{"formula": "Na2Co2MnO6", "sg": "C2/m", "xc": "hybrid DFT (HSE06)", "theoretical band gap [eV]": 3.64}
{"formula": "Y2FeCrO6", "sg": "P21/c, monoclinic", "xc": "hybrid DFT (HSE06)", "theoretical band gap [eV]": 3.10}
{"formula": "Ce3ZnS6", "sg": "Cmc21, orthorhombic", "xc": "DFT (r2SCAN)", "theoretical band gap [eV]": 0.00}
{"formula": "Ba2SrAu3", "sg": "P-3m1, trigonal", "xc": "DFT (r2SCAN)", "theoretical band gap [eV]": 0.00}
{"formula": "La3YSb3", "sg": "C2, monoclinic", "xc": "r²SCAN+rVV10", "theoretical band gap [eV]": 0.00}
{"formula": "K2SrBr2Cl2", "sg": "C2/m", "xc": "hybrid DFT (HSE06)", "theoretical band gap [eV]": 5.69}
{"formula": "HfCo2Ir", "sg": "P4/mmm, tetragonal", "xc": "DFT (r2SCAN)", "theoretical band gap [eV]": 0.00}
{"formula": "CaHgCdF6", "sg": "P42nm, tetragonal", "xc": "hybrid DFT (HSE06)", "theoretical band gap [eV]": 4.47}
{"formula": "(SCl3)(AsF6)", "sg": "P212121, orthorhombic", "xc": "hybrid DFT (HSE06)", "theoretical band gap [eV]": 5.21}
{"formula": "Mg4FeO5", "sg": "P-1, triclinic", "xc": "r²SCAN+U", "theoretical band gap [eV]": 2.98}
{"formula": "LiTaSe3", "sg": "C2, monoclinic", "xc": "hybrid DFT (HSE06)", "theoretical band gap [eV]": 1.08}
{"formula": "SrCaInAl", "sg": "F-43m, cubic", "xc": "DFT (r2SCAN)", "theoretical band gap [eV]": 0.00}
{"formula": "NaMg2CoH8", "sg": "P-3m1, trigonal", "xc": "hybrid DFT (HSE06)", "theoretical band gap [eV]": 3.03}
{"formula": "Cu3GeO2(PO4)2", "sg": "P21/m, monoclinic", "xc": "hybrid DFT (HSE06)", "theoretical band gap [eV]": 4.20}
{"formula": "CaCo2Sn2", "sg": "C2/m", "xc": "hybrid DFT (HSE06)", "theoretical band gap [eV]": 0.00}
{"formula": "ScMgNiGa", "sg": "F-43m, cubic", "xc": "hybrid DFT (HSE06)", "theoretical band gap [eV]": 0.00}
{"formula": "LiV6O13", "sg": "C2/m", "xc": "hybrid DFT (HSE06)", "theoretical band gap [eV]": 0.61}
{"formula": "Ca2Ru2Ga2C", "sg": "C2/m, monoclinic", "xc": "DFT (r2SCAN)", "theoretical band gap [eV]": 0.00}
{"formula": "Fr2NpO2Br4", "sg": "P21/c, monoclinic", "xc": "hybrid DFT (HSE06)", "theoretical band gap [eV]": 2.76}
{"formula": "YSeS", "sg": "I4/mmm, tetragonal", "xc": "hybrid DFT (HSE06)", "theoretical band gap [eV]": 0.00}
{"formula": "Mn3Al2Ge", "sg": "Cmmm, orthorhombic", "xc": "DFT (r2SCAN)", "theoretical band gap [eV]": 0.00}
{"formula": "ordered PdSn0.5Ge0.5", "sg": "P21/c, monoclinic", "xc": "hybrid DFT (HSE06)", "theoretical band gap [eV]": 0.00}
{"formula": "Am6ReO12", "sg": "R-3, rhombohedral", "xc": "hybrid DFT (HSE06)", "theoretical band gap [eV]": 0.76}
{"formula": "Sr2GeSi2", "sg": "C2/m, monoclinic", "xc": "DFT (r2SCAN)", "theoretical band gap [eV]": 0.00}
{"formula": "Rb2Co2RhS4", "sg": "Fmmm, orthorhombic", "xc": "hybrid DFT (HSE06)", "theoretical band gap [eV]": 1.57}
{"formula": "Sr2Ir4Ga3Ge", "sg": "P-4m2, tetragonal", "xc": "DFT (r2SCAN)", "theoretical band gap [eV]": 0.00}
{"formula": "K2SrNpBr8", "sg": "P2/m, monoclinic", "xc": "hybrid DFT (HSE06)", "theoretical band gap [eV]": 2.41}
{"formula": "MnRh3In2", "sg": "Cmmm, orthorhombic", "xc": "DFT (r2SCAN)", "theoretical band gap [eV]": 0.00}
{"formula": "PbSbSe2F", "sg": "P4/nmm", "xc": "r²SCAN+rVV10", "theoretical band gap [eV]": 0.26}
{"formula": "Na3PrNd2Te6", "sg": "C2/m, monoclinic", "xc": "hybrid DFT (HSE06)", "remark": "4f levels left out", "theoretical band gap [eV]": 1.71}
{"formula": "Cs2Zn2CrTe4", "sg": "C2/m, monoclinic", "xc": "hybrid DFT (HSE06)", "theoretical band gap [eV]": 2.27}
{"formula": "C17H13NO5", "sg": "P-1, triclinic", "xc": "hybrid DFT (HSE06)", "theoretical band gap [eV]": 2.74}